CaYSi2 (Amm2, #38) | TPSS | D(E) averaged from about 0.2 eV below to about 0.2 eV above E_F: 0.557 states/eV per atom | Fermi-surface average of v_F: 3.478 10⁵ m/s
TaTi3C2Si2 (Pmm2, #25) | r²SCAN | D(E) averaged from about 0.2 eV below to about 0.2 eV above E_F: 0.537 states/eV per atom
NiAs-type titanium monoarsenide, external pressure of 4 GPa | vdW-DF3-opt1 | D(E) averaged from about 0.2 eV below to about 0.2 eV above E_F: 0.785 states/eV per atom | Fermi-surface average of v_F: 3.055 10⁵ m/s
WOF3 (Cmcm, #63), (100) in-plane biaxial strain of +2.4%, no out-of-plane cell relaxation | optB88-vdW | D(E) averaged from about 0.2 eV below to about 0.2 eV above E_F: 0.892 states/eV per atom | E_strain: 18.48 meV/atom | mean in-plane stress σ_∥ (positive = tensile): 8.966 GPa